SiGe [P21/m], (010) surface, 5.9 Å film, hydrogen-capped / GGA-PBEsol / electron affinity: 3.26 eV
monoclinic Cd$_{2}$ZnTe$_{3}$ [Cc], (010) surface, 6.7 Å film / r2SCAN+D3(BJ)-ATM / electron affinity: 3.55 eV
chalcopyrite silver indium selenide [I$\bar{4}$2d], (110) surface, 8.6 Å film / r²SCAN / electron affinity: 4.46 eV
Cs4RuO4 [I4/m], (001) surface, 5.9 Å film / GGA-PBEsol (remark: not the ground state) / electron affinity: 1.32 eV
tetragonal Rb$_{2}$HgGeSe$_{4}$ [I$\bar{4}$], (100) surface, 11.6 Å film / mBEEF / electron affinity: 3.93 eV
rhombohedral HfSHBr [R3m], freestanding sheet, 2 layers / rev-vdW-DF2 (remark: doubtful) / electron affinity: 5.96 eV
LaTl5S4 [C2/m], (100) surface, 16.6 Å film / HISS / electron affinity: 3.53 eV
monoclinic ordered Mg$_{0.25}$Zn$_{0.75}$S$_{0.25}$Se$_{0.75}$ [Cm], (010) surface, 6.0 Å film / LDA / electron affinity: 3.92 eV
orthorhombic PtSiS [Pca2$_{1}$], (100) surface, 5.8 Å film / r²SCAN / electron affinity: 4.32 eV
trigonal RbSnInCl$_{6}$ [P312], (11$\bar{2}$0) surface, 10.6 Å film / r²SCAN / electron affinity: 3.47 eV
MoTlOCl$_{4}$, freestanding sheet / HSE03 / electron affinity: 5.07 eV
ordered In$_{0.75}$Ga$_{0.25}$Se, freestanding sheet / r²SCAN (remark: doubtful) / electron affinity: 4.33 eV
InAlS3 [Cmc21], sheet, 2 layers / r2SCAN+D3(BJ) / electron affinity: 4.49 eV
orthorhombic ordered Cd$_{0.75}$Hg$_{0.25}$S [Pmn2$_{1}$], (010) surface, 14.3 Å film / HLE17 / electron affinity: 5.50 eV
aluminium trichloride [#148], sheet, 3 monolayers / r2SCAN+D3(BJ) / electron affinity: 2.12 eV
Li3SbNi2O6 [C2/m], (010) surface, 4.5 Å film / r2SCAN+rVV10 / electron affinity: 4.03 eV
InSeF [C2/m], sheet, 2 layers / r2SCAN+rVV10 / electron affinity: 4.36 eV
tetragonal CdSe (cadmium selenide) [P4$_{2}$/mnm], (101) surface, 11.2 Å film / r²SCAN / electron affinity: 4.26 eV [observed: CdSe (wurtzite, P63mc): electron affinity = 4.95 eV (300 K)]
tetragonal BeSiSb$_{2}$ [I$\bar{4}$2d], (110) surface, 10.2 Å film / TASK / electron affinity: 4.45 eV
K3F2Br [Immm], (010) surface, 13.1 Å film / r²SCAN / electron affinity: 0.77 eV
tetragonal Cs$_{2}$TeCl$_{4}$I$_{2}$ [I4/mmm], (101) surface, 6.3 Å film / optPBE-vdW / electron affinity: 3.65 eV
orthorhombic Sr$_{2}$MgBi$_{2}$ [Cmc2$_{1}$], (110) surface, 9.4 Å film / optB88-vdW / electron affinity: 2.10 eV
rhombohedral CaPuO$_{4}$ [R$\bar{3}$m], (11$\bar{2}$0) surface, 3.8 Å film / PBEsol+U / electron affinity: 3.98 eV
rhombohedral CaLaAsSe [R3m], (11$\bar{2}$0) surface, 12.8 Å film / HISS / electron affinity: 2.87 eV
monoclinic HgGa$_{2}$Se$_{2}$ [C2/m], (010) surface, 9.3 Å film / LDA / electron affinity: 4.47 eV
TaMoReSe$_{6}$, Br$_\text{Se}$ center (next to 1 Mo and 2 Re) in a sheet, 1 in 18 / r²SCAN (remark: doubtful) / electron affinity: 4.19 eV
tetragonal BaCdAsF [P4/nmm], (100) surface, 10.9 Å film / GGA-PBEsol / electron affinity: 2.77 eV
trigonal MgYAlGe$_{2}$ [P3m1], (11$\bar{2}$0) surface, 8.5 Å film / r2SCAN+SOC / electron affinity: 3.61 eV
orthorhombic ScTaCo$_{2}$Bi$_{2}$ [Pmn2$_{1}$], (010) surface, 8.6 Å film / r2SCAN+rVV10 / electron affinity: 4.14 eV
monoclinic Sb$_{2}$SeTe$_{2}$ [C2/m], freestanding sheet, 2 layers / r2SCAN+D3(BJ) / electron affinity: 4.40 eV
monoclinic Yb$_{2}$OS$_{2}$ [P2$_{1}$/c], (010) surface, 6.7 Å film / HSE (remark: 4f levels left out) / electron affinity: 3.25 eV
Cs2Se [Fdd2], (010) surface, 9.6 Å film / PBEsol+D3(BJ) / electron affinity: 1.00 eV